DFT results

Task: estimate the PBEsol ΔSCF on r²SCAN+rVV10 geometries result for a surface N atom (bonded to H and 2 Si; 0.2 Å below the surface's top heavy atom; one of 9 alike) of β-Si3N4(0001) with 6.0 Si-H and 6.0 NH per nm² (remark: its lab check passed, but had no case like this).
Answer: binding energy E_b of the nitrogen 1s level with respect to the vacuum level on a scale anchored to one measured peak 402.24 eV and ΔBE(N 1s) vs. the substrate peak 0.62 eV

Q: What does r²SCAN ΔSCF on r²SCAN+rVV10 geometries give for an N atom (in C8H26N4Zr; bonded to 2 C and Zr; one of 2 alike) of reacted Zr(NMe2)4 (turned into C8H26N4Zr (with H2 from the slab, on O)) on amorphous SiO2 with 4.1 OH groups/nm² (adsorbate coverage of 0.69 per nm²) (remark: its lab check passed, but had no case like this; one small patch, and a learned potential made the glass; the surface is metastable, as it has a lower form; other products may be lower)?
A: The N 1s binding energy (referenced to the vacuum level of the adsorbate-free surface, calibrated to one measured line) is 403.32 eV.